Computed values

ZnGaInO₄ [P2/m], vacancy–H complex (v_Zn–Hᵢ), Ga and Zn ordered in rows, charge 0, spin 1/2, about C1 symmetry, nucleus: Zn with 4 O at 1.97 to 2.00 Å, 2.0 Å from the atom with the most spin by DFT-HSE06 (remark: this charge is never the stable one) -> ⁶⁷Zn quadrupolar coupling constant CQ 10.4 MHz, η_EFG 0.69, ∫(ρ↑ − ρ↓) dV over the atom's Voronoi cell -0.001 electrons, s-orbital spin population in the atom's PAW sphere -0.004 electrons, spin-up minus spin-down p occupation in the atom's PAW sphere -0.006 electrons, integrated d spin density inside the atomic PAW sphere 0.008 electrons
diamond cubic Si, C–Zn complex (C_Si–Zn_Si), charge 0, spin 1, about C3v symmetry, nucleus: Zn with 1 C at 2.08 Å and 3 Si at 2.55 to 2.56 Å, part of the defect, 2.55 Å from the atom with the most spin by DFT-HSE06 -> ⁶⁷Zn quadrupolar coupling constant CQ -35.2 MHz, η_EFG 0.00, ∫(ρ↑ − ρ↓) dV over the atom's Voronoi cell 0.235 electrons, s-orbital spin population in the atom's PAW sphere -0.007 electrons, spin-up minus spin-down p occupation in the atom's PAW sphere 0.095 electrons, integrated d spin density inside the atomic PAW sphere 0.019 electrons
wurtzite ZnO [P6₃mc], C substituting for O, charge 0, spin 1, about C1 symmetry, nucleus: Zn with 3 O at 1.96 to 2.00 Å and 1 C at 2.01 Å, 2.01 Å from the atom with the most spin by DFT-HSE06 -> ⁶⁷Zn quadrupolar coupling constant CQ 5.99 MHz, η_EFG 0.41, ∫(ρ↑ − ρ↓) dV over the atom's Voronoi cell 0.084 electrons, s-orbital spin population in the atom's PAW sphere 0.010 electrons, spin-up minus spin-down p occupation in the atom's PAW sphere 0.028 electrons, integrated d spin density inside the atomic PAW sphere 0.038 electrons